## zirconium fluoride ZrF4 (I4_1/amd), Ti-for-Zr substitution (TiZr), 1 of 8 replaced
r²SCAN results
calculated widest gap in the density of states around EF: 4.434 eV
calculated energy gap between occupied and unoccupied states: 4.434 eV

## ZnTe (F-43m), Mo substituting for Zn, 1 in 16
HISS results
remark: doubtful
calculated widest gap in the density of states around EF: 2.189 eV
lab value: undoped ZnTe (cubic, F-43m): band gap 2.26 eV (300 K)

## Zn6S5Se (C2), neutral Se-on-S antisite (site 3 of 3), 36-atom cell
HSE06 results
calculated widest gap in the density of states around EF: 3.027 eV
calculated energy gap between occupied and unoccupied states: 3.027 eV

## Ti3GeO8 (P2), neutral O interstitial, 24-atom cell
r²SCAN results
calculated widest gap in the density of states around EF: 2.638 eV
calculated energy gap between occupied and unoccupied states: 2.638 eV

## CdGa2Se2Te2 (C2), Bi substituting for Te, 1 in 10
GW (G₀W₀@r2SCAN) results
calculated widest gap in the density of states around EF: 0.802 eV
calculated energy gap between occupied and unoccupied states: 0.802 eV

## francium scandium selenide FrScSe2 (P6_3/mmc), Rb-for-Fr substitution (RbFr), 1 of 8 replaced
HISS results
calculated widest gap in the density of states around EF: 2.631 eV
calculated energy gap between occupied and unoccupied states: 2.631 eV

## CoC4N2H4Cl2, neutral vacancy on the C sublattice (VC) in a sheet, 26 atoms/cell
HSE06 results
remark: doubtful
calculated widest gap in the density of states around EF: 2.179 eV
calculated energy gap between occupied and unoccupied states: 2.179 eV

## Cd3ZnSSe3 (Amm2), neutral vacancy on the Se sublattice (VSe) (next to 3 Cd and 1 Zn), 32 atoms/cell
HSE06 results
calculated widest gap in the density of states around EF: 2.238 eV
calculated energy gap between occupied and unoccupied states: 2.238 eV